First-principles data

| crystal | system | theory | remark | electron affinity (from the bulk band edge, mean of both faces) [eV] |
|---|---|---|---|---|
| freestanding (211)-oriented antipolar Pbca ZrO$_{2}$ thin film with a thickness of 5 cation layers | hkl for a 10.1 × 5.3 × 5.1 Å cell, ε$_{biax}$ = +3%, bare | r2SCAN+rVV10 | not checked against measurements; the k-mesh can miss a band edge | 2.68 |
| a free-standing (111) film of 3 cation layers cut from monoclinic (P21/c) HfO2 | in-plane lattice relaxed, with areas as cut, bare | r2SCAN+rVV10 | not checked against measurements; the k-mesh can miss a band edge | 2.81 |